crystal, symmetry, method, remark, result
Cs2K2HgSb2, R-3m, GGA-PBEsol, -, elastic tensor component C13 7.04 GPa; elastic tensor component C33 30.88 GPa; elastic tensor component C44 1.89 GPa; ν (Hill average) 0.341; isotropic aggregate VP 2.128 km/s; vt (polycrystal) 1.046 km/s
Co5Ag3, "P3m1, no. 156", GGA-PBEsol, -, elastic tensor component C13 100.2 GPa; elastic tensor component C33 270.5 GPa; elastic tensor component C44 40.33 GPa; max. atomic spin moment ms 1.742 Bohr magnetons; ν (Hill average) 0.354
Mn4CuAl5, "P4/mmm, no. 123", r²SCAN, -, elastic tensor component C13 86.83 GPa; elastic tensor component C33 124.4 GPa; elastic tensor component C44 120.2 GPa; max. atomic spin moment ms 2.945 Bohr magnetons; ν (Hill average) 0.210; isotropic aggregate VP 6.495 km/s
VCo4Ga3, "I4/mmm, no. 139", r²SCAN, -, elastic tensor component C13 150.9 GPa; elastic tensor component C33 285.3 GPa; elastic tensor component C44 124.9 GPa; max. atomic spin moment ms 0.814 Bohr magnetons; ν (Hill average) 0.285; isotropic aggregate VP 6.090 km/s
BaPbCl4, P4/mmm, GGA-PBEsol, -, elastic tensor component C13 25.29 GPa; elastic tensor component C33 66.21 GPa; elastic tensor component C44 8.05 GPa; ν (Hill average) 0.356; isotropic aggregate VP 3.470 km/s; vt (polycrystal) 1.642 km/s
Pt12Ni3Cu, P4/mmm, GGA-PBEsol, -, elastic tensor component C13 221.9 GPa; elastic tensor component C33 364.7 GPa; elastic tensor component C44 124.0 GPa; max. atomic spin moment ms 0.662 Bohr magnetons; ν (Hill average) 0.336
AlAsSiS, P3m1, rVV10, -, elastic tensor component C13 13.43 GPa; elastic tensor component C33 32.24 GPa; elastic tensor component C44 7.80 GPa; ν (Hill average) 0.261
FeCoPd2As2, P-4m2, r²SCAN, doubtful, elastic tensor component C13 117.0 GPa; elastic tensor component C33 218.2 GPa; elastic tensor component C44 18.95 GPa; max. atomic spin moment ms 2.275 Bohr magnetons; ν (Hill average) 0.398; isotropic aggregate VP 4.395 km/s
ScHfCu, I4mm, GGA-PBEsol, -, elastic tensor component C13 80.23 GPa; elastic tensor component C33 134.6 GPa; elastic tensor component C44 52.44 GPa; ν (Hill average) 0.308; isotropic aggregate VP 4.205 km/s; vt (polycrystal) 2.216 km/s
CsMgBi, P4/nmm, GGA-PBEsol, -, elastic tensor component C13 10.03 GPa; elastic tensor component C33 23.32 GPa; elastic tensor component C44 7.09 GPa; ν (Hill average) 0.236; isotropic aggregate VP 2.434 km/s; vt (polycrystal) 1.431 km/s
MnFe2Al3, "P4/mmm, no. 123", GGA-PBEsol, -, elastic tensor component C13 138.2 GPa; elastic tensor component C33 246.0 GPa; elastic tensor component C44 143.7 GPa; max. atomic spin moment ms 2.174 Bohr magnetons; ν (Hill average) 0.261; isotropic aggregate VP 7.301 km/s
MgCu2SiSe4, I-42m, GGA-PBEsol, -, elastic tensor component C13 56.72 GPa; elastic tensor component C33 82.55 GPa; elastic tensor component C44 33.11 GPa; ν (Hill average) 0.342; isotropic aggregate VP 4.588 km/s; vt (polycrystal) 2.249 km/s